First-principles data

1. Mg6ZnO7 (Immm): r2SCAN mean atomic volume 9 Å^3/atom
2. BiAsTe (C2/m, no. 12), under 1 GPa pressure: HSE06+D3(BJ) mean atomic volume 29 Å^3/atom
3. WAl (Pm-3m, no. 221): PBEsol mean atomic volume 15 Å^3/atom
4. Na3In3SeS5 (P31m, no. 157): PET-OMAD-S (machine-learned potential) mean atomic volume 21 Å^3/atom